baddeleyite-type HfO₂, complex formed by a substitutional Nb impurity at the Hf site and a substitutional Ba impurity at the Hf site (Nb_Hf–Ba_Hf), charge -2, spin 1/2, about C1 symmetry, nucleus: Nb with 7 O at 1.92 to 2.38 Å, part of the defect and with the most spin
functional: DD-PBE0 on HSE06 geometries
remark: transition-metal guests' couplings missed their lab check; much of the isotropic part may be the PAW potential's error; the PAW potential put a test molecule's isotropic part far off; the orbital term is left out, and may be large
⁹³Nb Fermi contact hyperfine coupling a_iso: -254 MHz

monoclinic O₂Zr, complex formed by a substitutional Nb impurity at the Zr site and a substitutional Ge impurity at the Zr site (Nb_Zr–Ge_Zr), charge -2, spin 1/2, about C1 symmetry, nucleus: Nb with 7 O at 2.00 to 2.28 Å, part of the defect and with the most spin
functional: hybrid DFT (HSE06)
remark: transition-metal guests' couplings missed their lab check; much of the isotropic part may be the PAW potential's error; the PAW potential put a test molecule's isotropic part far off; the orbital term is left out, and may be large
⁹³Nb Fermi contact hyperfine coupling a_iso: -255 MHz